Computed values

Calculations on AuCuSn2 (No. 58) (+2% uniaxial strain along [001]) with CHGNet 0.3.0 (machine-learned potential) yield an energy relative to the unstrained cell of 0.246 meV/atom and a uniaxial stress, positive in tension of 0.171 GPa. With GW (G0W0@PBEsol), we obtain for antifluorite lithium telluride a computed band gap of 3.65 eV. With PBEsol, we obtain for Al10Ni3PtRh (No. 6) a formation energy of -0.50 eV per atom. Calculations on PtS2Se2Ti (No. 12) with PBE+D3(BJ) yield a volume of 19.5 Å³ per atom. With PBEsol, we obtain for CoCuO8Rh4 (No. 216) (-2.25% uniaxial strain along [001]) a net magnetic moment of 0.25 μB per atom. Calculations on NbO10Ta2V (No. 6) (+0.75% uniaxial strain along [001]) with SevenNet-l3i5 (machine-learned potential) yield a volume of 13.9 Å³ per atom. Calculations on MoS2Te2V (No. 156) with r2SCAN+D3(BJ) (remark: doubtful: it includes the strain energy of another functional's geometry) yield a formation energy of -0.66 eV per atom. Calculations on CdHgZn2S4 (P3m1) (at 2 GPa) with r2SCAN+D3(BJ) yield a computed band gap of 1.16 eV. With PBEsol, we obtain for HfMoN2 (No. 187) a volume of 10.7 Å³ per atom. Calculations on protoenstatite (magnesium metasilicate) (-4.5% biaxial strain in the (010) plane, other dimensions held) with LDA yield a hole mass (harmonic mean over directions) of 1.892 m_e and a mean in-plane stress, positive in tension of -17.48 GPa. Calculations on AgClInP (No. 156) (+4.5% biaxial strain in the (10-10) plane) with PBE yield a lowest optical phonon at the zone centre (negative if imaginary) of 37.72 cm⁻¹. Calculations on ordered CaZr0.5Ti0.5O3 (No. 123) with MACE-MPA-0 (machine-learned potential) yield an elastic constant C44 of 68.03 GPa.